We ran r2SCAN meta-GGA on the (10-10) surface of RuRh2Ga3 (P-3m1) (11.0 Å film) and found that its calculated bandgap is 0.00 eV.
When the (110) surface of Sc3Te2S2 (C2/m) (10.7 Å film) is calculated with HSE12s, the calculated bandgap is 0.00 eV.
We ran HSE06 hybrid DFT on the Au3Rh2Zn4(10-10) surface (#164) (t_film = 7.4 Å) and found that its calculated bandgap is 0.00 eV.
We ran HSE06 hybrid DFT on AuMgPdZn5 (#12) and found that its calculated bandgap is 0.00 eV.
When a (10-10) surface slab of GaYZn2 (roughly 7 angstroms thick, using the ordered phase's crystallographic axes, outermost yttrium atoms replaced by gadolinium) is calculated with PBEsol+U+SOC, the calculated bandgap is 0.00 eV.
When As3SbSe2Te4 (#8) is calculated with LAK (remark: doubtful: the cell's symmetry or starting geometry may have kept it from a lower structure), the calculated bandgap is 0.35 eV.
When the Au2Ge4Y3(0 1 0) surface (#12) (t_film = 6.6 Å) is calculated with DFT-LDA, the calculated bandgap is 0.00 eV.
When Ba2Bi2In2P (#12) is calculated with HSE06 hybrid DFT, the calculated bandgap is 0.00 eV.